compound & case & theory & result \\
\hline
intermediate of the gas-phase ligand exchange Ta((CH3)3CN)(N(CH3)2)3 + AlH(CH3)2 → TaH((CH3)3CN)(N(CH3)2)2 + Al(N(CH3)2)(CH3)2 & spin multiplicity 1, containing both the breaking and the forming bonds & ωB97X-D3(BJ) & Ta-N distance (bond that the reaction breaks) 2.18 Å; Ta-N Mayer bond order (bond that the reaction breaks) 0.61; Al-H distance (bond that the reaction breaks) 1.67 Å; Al-H Mayer bond order (bond that the reaction breaks) 0.58; Ta-H distance (bond that the reaction forms) 2.15 Å; Ta-H Mayer bond order (bond that the reaction forms) 0.29 \\
gas-phase ligand exchange Ta((CH3)3CN)(N(CH3)2)3 + Al(CH3)3 → Ta((CH3)3CN)(N(CH3)2)2(CH3) + Al(N(CH3)2)(CH3)2 & - & ωB97X-D3(BJ) & Ta-N distance (reacting bond in the first reactant) 2.00 Å; Ta-N Mayer bond order (reacting bond in the first reactant) 1.06; Hirshfeld charge on the Ta in the first reactant 0.67 e; Al-C distance (reacting bond in the second reactant) 1.96 Å; Al-C Mayer bond order (reacting bond in the second reactant) 1.05; Hirshfeld charge on the Al in the second reactant 0.59 e \\